Calculated properties

We ran r2SCAN on tetragonal Ba2CuN2 in I4/mmm and found that its free-carrier plasma frequency is 2.04 eV, its root-mean-square Fermi velocity is 3.37 ×10⁵ m/s, its ρλ is 40.2 ×10⁻¹⁶ Ω m², its smallest intraband plasma frequency is 0.19 eV, its ωp,max is 2.50 eV and its resistivity–mean free path product along the best axis is 26.8 ×10⁻¹⁶ Ω m².
When monoclinic LaPd3Sb2 in C2/m is calculated with r2SCAN, the free-carrier plasma frequency is 2.63 eV, the root-mean-square Fermi velocity is 3.77 ×10⁵ m/s, the ρλ is 28.9 ×10⁻¹⁶ Ω m², the smallest intraband plasma frequency is 1.91 eV, the ωp,max is 3.30 eV and the resistivity–mean free path product along the best axis is 19.4 ×10⁻¹⁶ Ω m².
We ran r2SCAN on orthorhombic Ti3TaNb4 in Immm and found that its free-carrier plasma frequency is 5.19 eV, its root-mean-square Fermi velocity is 3.68 ×10⁵ m/s, its ρλ is 7.11 ×10⁻¹⁶ Ω m², its smallest intraband plasma frequency is 4.13 eV, its ωp,max is 5.68 eV and its resistivity–mean free path product along the best axis is 5.88 ×10⁻¹⁶ Ω m².
We ran r2SCAN on La2TiRh3Ge4 in P-4m2 and found that its free-carrier plasma frequency is 3.57 eV, its root-mean-square Fermi velocity is 3.66 ×10⁵ m/s, its ρλ is 15.8 ×10⁻¹⁶ Ω m², its smallest intraband plasma frequency is 1.98 eV, its ωp,max is 4.14 eV and its resistivity–mean free path product along the best axis is 12.3 ×10⁻¹⁶ Ω m².
We ran r2SCAN on Pd8BiAs2 in P-1 and found that its free-carrier plasma frequency is 3.65 eV, its root-mean-square Fermi velocity is 5.12 ×10⁵ m/s, its ρλ is 20.0 ×10⁻¹⁶ Ω m², its smallest intraband plasma frequency is 3.07 eV, its ωp,max is 4.30 eV and its resistivity–mean free path product along the best axis is 14.5 ×10⁻¹⁶ Ω m².
We ran r2SCAN on tetragonal FePd9Ag2 in P4/mmm and found that its free-carrier plasma frequency is 5.26 eV, its root-mean-square Fermi velocity is 4.27 ×10⁵ m/s, its ρλ is 10.1 ×10⁻¹⁶ Ω m², its smallest intraband plasma frequency is 5.14 eV, its ωp,max is 5.32 eV and its resistivity–mean free path product along the best axis is 9.83 ×10⁻¹⁶ Ω m².
We ran r2SCAN on cubic ScRu2Sn in Fm-3m and found that its free-carrier plasma frequency is 3.91 eV, its root-mean-square Fermi velocity is 3.23 ×10⁵ m/s and its ρλ is 11.5 ×10⁻¹⁶ Ω m².
When monoclinic Mn2FePd8 in C2/m is calculated with r2SCAN, the free-carrier plasma frequency is 2.84 eV, the root-mean-square Fermi velocity is 3.35 ×10⁵ m/s, the ρλ is 22.7 ×10⁻¹⁶ Ω m², the smallest intraband plasma frequency is 2.68 eV, the ωp,max is 3.05 eV and the resistivity–mean free path product along the best axis is 20.1 ×10⁻¹⁶ Ω m².
We ran r2SCAN on tetragonal Sr2Cu3ZnGe4 in P-4m2 and found that its free-carrier plasma frequency is 5.15 eV, its root-mean-square Fermi velocity is 7.50 ×10⁵ m/s, its ρλ is 14.4 ×10⁻¹⁶ Ω m², its smallest intraband plasma frequency is 3.74 eV, its ωp,max is 5.73 eV and its resistivity–mean free path product along the best axis is 11.6 ×10⁻¹⁶ Ω m².
We ran r2SCAN on orthorhombic SrPt5Ge3 in Cmcm and found that its free-carrier plasma frequency is 3.13 eV, its root-mean-square Fermi velocity is 4.42 ×10⁵ m/s, its ρλ is 23.7 ×10⁻¹⁶ Ω m², its smallest intraband plasma frequency is 2.35 eV, its ωp,max is 3.60 eV and its resistivity–mean free path product along the best axis is 18.7 ×10⁻¹⁶ Ω m².
When BaSr2Ca4 in P3m1 is calculated with r2SCAN, the free-carrier plasma frequency is 1.00 eV, the root-mean-square Fermi velocity is 1.71 ×10⁵ m/s, the ρλ is 95.1 ×10⁻¹⁶ Ω m², the smallest intraband plasma frequency is 0.52 eV, the ωp,max is 1.17 eV and the resistivity–mean free path product along the best axis is 72.5 ×10⁻¹⁶ Ω m².
We ran r2SCAN on tetragonal Nb3Ni2 in I4/mmm and found that its free-carrier plasma frequency is 4.87 eV, its root-mean-square Fermi velocity is 4.07 ×10⁵ m/s, its ρλ is 9.18 ×10⁻¹⁶ Ω m², its smallest intraband plasma frequency is 3.45 eV, its ωp,max is 5.44 eV and its resistivity–mean free path product along the best axis is 7.31 ×10⁻¹⁶ Ω m².